Simulation summary

clean MgO(100) slab, reaction MgCl2(N2H4)* + N2H4(g) → MgCl2(N2H4)2* at a top Mg atom (originally bonded to 5 O), 1.41 nm² cell by rev-vdW-DF2//r2SCAN+rVV10 (remark: not checked against measurements; a state may be metastable) -> ΔE_rxn for the ligand-uptake step -1.06 eV
GaF3 (01-12) facet at its site of sixfold coordination, reaction GaBr* + F* + SiBr4(g) → GaBr2* + SiFBr3(g) at a top Ga atom (originally bonded to 6 F), 2.01 nm² cell by r2SCAN+rVV10 (remark: not checked against measurements; a state may be metastable) -> ΔE_rxn for the ligand-uptake step -0.56 eV